{"compound": "defect complex of W_Ga and H near the interface of amorphous HfO2 on amorphous InGaZnO4", "system": "depth in a-InGaZnO4 = 1.4 Å, relative to interface 1", "method": "HSE06", "remark": "one site in one model; shallow levels aren't counted; includes a wider rearrangement of the stack", "Fermi-level-independent charge state in the band gap of amorphous InGaZnO4 [e]": 4}
{"compound": "C on O's site with added F near the interface of amorphous SiO2 on amorphous InGaZnO4", "system": "4.0 Å into the amorphous InGaZnO4 from interface 1", "method": "r2SCAN", "remark": "one site in one model; shallow levels aren't counted; includes a wider rearrangement of the stack", "Fermi-level-independent charge state in the band gap of amorphous InGaZnO4 [e]": 5}